tetragonal ordered Mg0.25Hg0.5Zn0.25Se in I-4 by r²SCAN -> B0 53 GPa
monoclinic Hf1 O4 Rb4 (110) surface in P21/c by r²SCAN -> surface energy 0.4 J/m2
Y4Zn3Al in Pmmm by phonons alone in r2SCAN, at 300 K -> electron MFP at 300 K (r²SCAN, incl. SOC correction if any) 4.5 nm, resistivity due to phonon scattering at 300 K, calculated with the r2SCAN functional and any correction for spin-orbit interaction 39.78 uOhm cm
rhombohedral Cu6 Li1 in R-3 by r²SCAN -> 300 K resistivity of 8-nm-wide square nanowires from r2SCAN, corrected for spin-orbit interaction where applicable 12.6 uOhm cm, Drude transport lifetime τtr at T = 300 K 27.1 fs, electrical resistivity due to phonon scattering at 77 K in the Ziman approximation, using r2SCAN with any correction for spin-orbit interaction 0.44 uOhm cm, plasma energy ħω_p (r2SCAN) 7.63 eV, phonon-limited TCR at 300 K (r2SCAN, including any SOC correction) 0.374 % per K, ρ_max/ρ_min over directions (r2SCAN, SOC-corrected where applicable) 1.04
tetragonal In2 Pa1 Pd9 in P4/mmm by r²SCAN -> ΔHf -0.7 eV per atom
monoclinic Ag1 Ba1 Bi1 Se3 in P21/c by HSE06 -> calculated band-gap energy 2.2 eV
Cu3AsS4 in I-42m by r2SCAN+rVV10 -> magnetic moment per atom 0.0 Bohr magnetons per atom
tetragonal ordered CaHg0.5Cd0.5S2 (101) surface in I-42m by r2SCAN+rVV10 -> surface energy 0.5 J/m2